Calculated properties

formula; case; theory; remark; result
H-transfer step from adsorbed CHNHC to the Ir(111) surface, CHNHC* → CHNC* + H*; -; harmonic transition-state theory on rev-vdW-DF2; this method missed its lab check on barriers; "log10 of the forward rate coefficient in s⁻¹ at 200 °C 0.0; log10 of the forward rate coefficient in s⁻¹ at 300 °C 2.3; log10 of the forward rate coefficient in s⁻¹ at 400 °C 3.9; 300 °C reverse rate constant per site at unit coverages, log10(k/s⁻¹) 2.9"
Al(CH3)Br(a) → AlBr(a) + CH3(a) on the molybdenum (110) surface; -; harmonic transition-state theory on optB88-vdW//rev-vdW-DF2; "the same calculation in rev-vdW-DF2 missed its lab check on barriers; a bond is so stretched that an adsorbate may be little more than its pieces; the barrier may be far too high, as the path may not begin at the reactant's lowest pose; no saddle, as the path falls straight to the products"; "log10 of the forward rate coefficient in s⁻¹ at 200 °C 3.2; log10 of the forward rate coefficient in s⁻¹ at 300 °C 4.7; log10 of the forward rate coefficient in s⁻¹ at 400 °C 5.7"
acac(ads) → CH3CCHC(CH3)O(ads) + O(ads) on Al3Sc(111) with mixed Al/Sc termination; acac: acetylacetonate; harmonic transition-state theory on rev-vdW-DF2; this method missed its lab check on barriers; "log10 of the forward rate coefficient in s⁻¹ at 200 °C 9.7; log10 of the forward rate coefficient in s⁻¹ at 300 °C 10.2; log10 of the forward rate coefficient in s⁻¹ at 400 °C 10.5; 300 °C reverse rate constant per site at unit coverages, log10(k/s⁻¹) -4.2"
the reaction Ru(cyclo[CCHCHCHCHCH])* → Ru* + cyclo[CCHCHCHCHCH]* on Ru(0001); -; harmonic transition-state theory on RPBE//rev-vdW-DF2; -; "log10 of the forward rate coefficient in s⁻¹ at 200 °C 9.0; log10 of the forward rate coefficient in s⁻¹ at 300 °C 9.7; log10 of the forward rate coefficient in s⁻¹ at 400 °C 10.2; 300 °C reverse rate constant per site at unit coverages, log10(k/s⁻¹) 10.0"
the reaction Ni(tmeda)Cl2* + AlH(CH3)2* → Ni(tmeda)Cl* + AlH(CH3)2Cl* on Al/Ni-terminated NiAl(110); tmeda: tetramethylethylenediamine; harmonic transition-state theory on r2SCAN+rVV10//rev-vdW-DF2; "the same calculation in rev-vdW-DF2 missed its lab check on barriers; only an estimate, as no saddle converged; further bonds break past the saddle"; "200 °C forward rate constant per site at unit coverages, log10(k/s⁻¹) 7.8; 300 °C forward rate constant per site at unit coverages, log10(k/s⁻¹) 8.4; 400 °C forward rate constant per site at unit coverages, log10(k/s⁻¹) 8.9; 300 °C reverse rate constant per site at unit coverages, log10(k/s⁻¹) 9.1"
loss of one Cl atom from adsorbed ZnCl2 to the Rh(111) surface, leaving ZnCl* and Cl*, at a zinc precoverage of 11.9 atoms per nm²; supercell area of 1.01 nm²; harmonic transition-state theory on r2SCAN+rVV10//rev-vdW-DF2; "the same calculation in rev-vdW-DF2 missed its lab check on clean surfaces' barriers; the surface itself rearranges; an adsorbed state may be short-lived; the slab's lower magnetic state isn't used"; "log10 of the forward rate coefficient in s⁻¹ at 200 °C 11.8; log10 of the forward rate coefficient in s⁻¹ at 300 °C 12.1; log10 of the forward rate coefficient in s⁻¹ at 400 °C 12.2"
reaction Ru(Me-amd)* + H* → Ru* + HMe-amd* on Ru/Si-terminated CsCl-type RuSi(110); HMe-amd: N,N'-dimethylacetamidine, Me-amd: N,N'-dimethylacetamidinate; harmonic transition-state theory on rev-vdW-DF2; "this method missed its lab check on barriers; only an estimate, as no saddle converged"; "200 °C forward rate constant per site at unit coverages, log10(k/s⁻¹) -1.1; 300 °C forward rate constant per site at unit coverages, log10(k/s⁻¹) 1.1; 400 °C forward rate constant per site at unit coverages, log10(k/s⁻¹) 2.6; 300 °C reverse rate constant per site at unit coverages, log10(k/s⁻¹) 8.1"
Ir(CH2CHCH2)(CO)3* dissociation to Ir(CH2CHCH)(CO)3* + H* on Si-terminated IrSi(011) (cell axes ordered b < a < c); -; harmonic transition-state theory on RPBE//rev-vdW-DF2; -; "log10 of the forward rate coefficient in s⁻¹ at 200 °C -2.8; log10 of the forward rate coefficient in s⁻¹ at 300 °C 0.1; log10 of the forward rate coefficient in s⁻¹ at 400 °C 2.2; 300 °C reverse rate constant per site at unit coverages, log10(k/s⁻¹) 2.0; log10 of the reaction probability per gas-surface collision at 300 °C -12.0"
elementary reaction Ru(CH3C(CH2)C(CH2)CH2)(CO)3* → Ru(CO)3* + CH3C(CH2)C(CH2)CH2* on the Al termination of RuAl(100); -; harmonic transition-state theory on rev-vdW-DF2; this method missed its lab check on barriers; "log10 of the forward rate coefficient in s⁻¹ at 200 °C 12.6; log10 of the forward rate coefficient in s⁻¹ at 300 °C 12.6; log10 of the forward rate coefficient in s⁻¹ at 400 °C 12.7; 300 °C reverse rate constant per site at unit coverages, log10(k/s⁻¹) 0.2"
reaction Mo(HN(CH3)2)(N(CH3)2)2N* → Mo(N(CH3)2)2N* + HN(CH3)2* on Mo/N-terminated β-Mo2N(001); -; harmonic transition-state theory on rev-vdW-DF2; "this method missed its lab check on barriers; only an estimate, as no saddle converged"; "log10 of the forward rate coefficient in s⁻¹ at 200 °C 0.6; log10 of the forward rate coefficient in s⁻¹ at 300 °C 3.0; log10 of the forward rate coefficient in s⁻¹ at 400 °C 4.8; 300 °C reverse rate constant per site at unit coverages, log10(k/s⁻¹) -1.1"
reaction chd* → cyclo[CH2CHCHCHCHCH]* + H* on Si-terminated C49-TiSi2(021) (axes a < c < b); chd: 1,3-cyclohexadiene; harmonic transition-state theory on rev-vdW-DF2; this method missed its lab check on barriers; "log10 of the forward rate coefficient in s⁻¹ at 200 °C 4.1; log10 of the forward rate coefficient in s⁻¹ at 300 °C 5.8; log10 of the forward rate coefficient in s⁻¹ at 400 °C 6.9; log10 of the reaction probability per gas-surface collision at 300 °C -0.7"
the reaction CF3C(O)CC(O)CF(O)O* → CF3C(O)CCO* + OCFO* on Cu(111); -; harmonic transition-state theory on RPBE//rev-vdW-DF2; -; "log10 of the forward rate coefficient in s⁻¹ at 200 °C 10.2; log10 of the forward rate coefficient in s⁻¹ at 300 °C 10.8; log10 of the forward rate coefficient in s⁻¹ at 400 °C 11.2; 300 °C reverse rate constant per site at unit coverages, log10(k/s⁻¹) -10.2"
reaction of adsorbed MoO(OH) with adsorbed H to give adsorbed MoO and H2O on the Si-terminated hexagonal MoSi2(10-11) surface; -; harmonic transition-state theory on rev-vdW-DF2; "this method missed its lab check on barriers; the barrier may be far too high, as the path may not begin at the reactant's lowest pose; only an estimate, as no saddle converged"; "200 °C forward rate constant per site at unit coverages, log10(k/s⁻¹) -8.9; 300 °C forward rate constant per site at unit coverages, log10(k/s⁻¹) -4.5; 400 °C forward rate constant per site at unit coverages, log10(k/s⁻¹) -1.4; 300 °C reverse rate constant per site at unit coverages, log10(k/s⁻¹) 8.0"
Al(N(CH3)2)(CH3O)(ad) dissociation to Al(CH3O)(ad) + N(CH3)2(ad) over Al3Ta(110) (Al termination); -; harmonic transition-state theory on RPBE//rev-vdW-DF2; -; "log10 of the forward rate coefficient in s⁻¹ at 200 °C 2.3; log10 of the forward rate coefficient in s⁻¹ at 300 °C 4.3; log10 of the forward rate coefficient in s⁻¹ at 400 °C 5.7; 300 °C reverse rate constant per site at unit coverages, log10(k/s⁻¹) 8.8"
reaction Al(N(CH3)2)(C2H5)2* → Al(N(CH3)2)(C2H5)* + C2H5* on Al-terminated Al3Ti(110); -; harmonic transition-state theory on RPBE//rev-vdW-DF2; the saddle is mainly another motion than the bond's breaking; "log10 of the forward rate coefficient in s⁻¹ at 200 °C 9.3; log10 of the forward rate coefficient in s⁻¹ at 300 °C 9.7; log10 of the forward rate coefficient in s⁻¹ at 400 °C 10.0; 300 °C reverse rate constant per site at unit coverages, log10(k/s⁻¹) 5.9; log10 of the reaction probability per gas-surface collision at 300 °C -6.2"
decomposition of chemisorbed or physisorbed CH3C(CH2)N to surface-bound CH3C(CH)N and H on Co/Si-terminated CoSi(100); -; harmonic transition-state theory on RPBE//rev-vdW-DF2; -; "log10 of the forward rate coefficient in s⁻¹ at 200 °C 5.4; log10 of the forward rate coefficient in s⁻¹ at 300 °C 6.7; log10 of the forward rate coefficient in s⁻¹ at 400 °C 7.6; 300 °C reverse rate constant per site at unit coverages, log10(k/s⁻¹) 9.2"